DFT results

Lu2Mo3O12 in P-4 by r²SCAN+D4 => net magnetic moment μ 0.00 μ_B/atom
AcNi<sub>2</sub>As<sub>2</sub> in I4/mmm by r2SCAN => net magnetic moment μ 0.00 μ_B/atom